## La8ZnAl2 (Immm)
r²SCAN results
number of electrons in occupied 5d states per La atom: 2.4
EF-referenced center of mass of the occupied La 5d partial DOS: -1.20 eV
number of electrons in occupied 4f states per La atom: 0.1
EF-referenced center of mass of the occupied La 4f partial DOS: -0.83 eV
number of electrons in occupied 3d states per Zn atom: 9.9
EF-referenced center of mass of the occupied Zn 3d partial DOS: -6.91 eV